DFT results

Crystal	System	Method	Remark	Result
thermal ALD of Ru on Ru(0001) from Ru(dmpd)2, then NH3, then H2	doses: 10 Pa for 2 s then 100 Pa for 10 s then 100 Pa for 10 s, with 5 s purges, dmpd: 2,4-dimethylpentadienyl	a mean-field microkinetic model on optB88-vdW//rev-vdW-DF2 (worse than guessing on published processes)	this model missed its lab check; the model has no sink for the precursor's carbon, so any that stays limits growth; no growth of Ru, with solid C favoured; that may be false, as this functional puts deposition too far uphill; not yet steady	net Ru GPC at 100 °C 0.011 atoms/nm²
InGaZnO4 (amorphous, quench rate = 270 K/ps)	O atom (bonded to 1 In and 2 Zn; to 1 In and 3 Zn without the defect; 2.11 Å from the defect) at an O vacancy (charge +2; the missing O was bonded to 1 In, 1 Ga and 2 Zn; nearest metals In at 2.2 Å, Ga at 2.4 Å, Zn at 2.4 Å, Zn at 2.5 Å and In at 3.6 Å)	HSE06 on r2SCAN geometries	such values missed their lab check; a learned potential made the glass	¹⁷O C_Q 5.21 MHz